DFT results

* NiAuBi2 (space group P-3m1), (10-11) surface, ending in half a plane of Ni over Bi: r²SCAN change in distance of the outermost Ni atoms from the slab midplane on relaxation -0.79 Å
* zinc-blende GaAs (space group F-43m), In on Ga's site next to Sn on Ga's site: HSE06 E_b (energy released on pairing) for p-type limit, E_F = E_v -0.01 eV, E_b (energy released on pairing) for E_F = E_v + E_g/2 -0.01 eV, E_b (energy released on pairing) for n-type limit, E_F = E_c -0.01 eV, E_b (energy released on pairing) for neutral defects -0.01 eV
* zinc-blende GaP (space group F-43m), Te on P's site next to a vacancy of P: HSE06 (remark: Te_P–v_P can rearrange into a lower defect) metastable double donor level (2+/+) above E_v 0.95 eV, metastable double donor level (2+/+) below E_c 1.29 eV, metastable donor level (+/0) above E_v 0.66 eV, metastable donor level (+/0) below E_c 1.58 eV
* YZn12 (space group I4/mmm), (110) facet, terminated by a half layer of Zn, with 2 Zn and YZn2 beneath: r²SCAN WF 4.28 eV